First-principles data

r2SCAN + transition-state theory with a kT/h prefactor gives regular Zn-O bond near the a-HfO2/a-InGaZn4O7 interface (0.2 Å into the amorphous HfO2 from interface 1, total charge 0, reaction: among the atoms of Zn-O + H2O, a step that breaks O-Hf and O-H and forms Ga-O, Zn-O, Zn-O, O-Hf and O-H) (remark: one path at one site in one model; a more direct path may be much lower; not checked against measurements) a common logarithm of the forward rate coefficient in s⁻¹, with zero-point correction, at 125 °C of 4.6 and a common logarithm of the forward rate coefficient in s⁻¹, with zero-point correction, at 400 °C of 8.3.